First-principles data

We ran DFT (PBEsol) on substitutional aluminum on the tin site (Al_Sn) in D019 Ni3Sn (1 in 6) and found that its average DOS within approximately ±0.4 eV of the Fermi level is 0.758 states/eV per atom.
When Si5C3Sn2 (#8) is calculated with DFT (PBE), the average DOS within approximately ±0.4 eV of the Fermi level is 0.257 states/eV per atom.
We ran r2SCAN+rVV10 on substitutional phosphorus on the sulfur site (P_S) (site 4 of 4) in 6R-tantalum disulfide (1 in 16) and found that its average DOS within approximately ±0.4 eV of the Fermi level is 0.482 states/eV per atom.
When a neutral Ge-on-C antisite in Sn3CGe2 (P3m1) (24-atom cell) is calculated with r2SCAN meta-GGA, the average DOS within approximately ±0.4 eV of the Fermi level is 0.115 states/eV per atom.